Simulation summary

Q: What does LDA give for the (001) MnP-type NiSi surface (Pnma, no. 62) (t$_{film}$ = 5.5 Å)?
A: The mean density of states in a window of roughly ±0.2 eV centred on E$_{F}$ is 0.624 states/eV per atom.

Task: estimate the GGA-PBE result for the (110) EuSrO$_{2}$ surface (P4/mmm, no. 123) (t$_{film}$ = 5.1 Å) (remark: doubtful).
Answer: mean density of states in a window of roughly ±0.2 eV centred on E$_{F}$ 0.861 states/eV per atom and spin polarization ratio near the Fermi energy 84.28 %

Q: What does GGA-PBE give for the (110) Fe$_{5}$PtNi$_{4}$ surface (Pmmm, no. 47) (t$_{film}$ = 6.3 Å)?
A: The mean density of states in a window of roughly ±0.2 eV centred on E$_{F}$ is 0.873 states/eV per atom, the spin polarization ratio near the Fermi energy is -68.29 % and the largest local spin magnetic moment μ$_{spin}$ is 2.918 μB.

Q: What does GGA-PBEsol give for the (100) ScAg$_{2}$ surface (I4/mmm, no. 139) (t$_{film}$ = 8.9 Å)?
A: The mean density of states in a window of roughly ±0.2 eV centred on E$_{F}$ is 0.730 states/eV per atom.

Q: What does GGA-PBE give for the (0001) Ta$_{2}$MoCo$_{9}$ surface (R$\bar{3}$m, no. 166) (t$_{film}$ = 12.3 Å)?
A: The mean density of states in a window of roughly ±0.2 eV centred on E$_{F}$ is 1.292 states/eV per atom.

Q: What does r²SCAN give for PtNiSi$_{2}$ (Pmc2$_{1}$, no. 26)?
A: The mean density of states in a window of roughly ±0.2 eV centred on E$_{F}$ is 0.227 states/eV per atom.

Task: estimate the PBEsol+D3(BJ) result for a film, in (001) orientation, of CaAg (thickness ~14 Å, Zn replacing the outermost Ag atoms).
Answer: mean density of states in a window of roughly ±0.2 eV centred on E$_{F}$ 0.711 states/eV per atom

Q: What does vdW-DF-cx give for the (11$\bar{2}$0) ZrTiN$_{2}$ surface (P$\bar{6}$m2, no. 187) (t$_{film}$ = 9.1 Å)?
A: The mean density of states in a window of roughly ±0.2 eV centred on E$_{F}$ is 0.528 states/eV per atom.